First-principles data

[TM] SrCuMnGe2 (I-4m2): electronic density of states near the Fermi level (within about 0.2 eV) = 0.441 states/eV per atom, spin polarization P close to the Fermi level = -3.58 %, max. atomic spin moment m_s = 3.421 μB
[DFT (LDA)] RbKCu2C4 (P-4m2), at 4 GPa: harmonic average of the effective mass of holes over crystal directions = 3.306 m_e